DFT results

SiOCH model surface of methylated a-SiO₂ (2.8 Si-CH₃/nm², 1.4 OH/nm²), reaction EtSH → SEt* + H* (by S-H scission, opening one of the surface's Si-O bonds; EtSH = ethanethiol), 1.45 nm² cell; optB88-vdW//r2SCAN+rVV10 (remark: r2SCAN+rVV10 missed its lab check on barriers; one patch of a glass that a learned potential made; the slab may have a lower form); activation energy Ea referenced to the adsorbed state 1.57 eV; TS energy relative to separated reactants 0.79 eV
Si(100)-(2×1), with one H on each dimer atom, reaction Si-H* + SiPh(OMe)3 → Si-SiPh(OMe)2* + MeOH (ligand exchange on a hydrogen-ended surface), 1.18 nm² cell; HSE06-D3(BJ)//r2SCAN+rVV10 (remark: not checked against measurements); Ea (relative to the adsorbed state) 1.77 eV; transition state energy with respect to the isolated reactants 1.08 eV; backward barrier from the adsorbed products 1.14 eV; maximum uphill energy along the full pathway through desorption, from any state to any later one 1.77 eV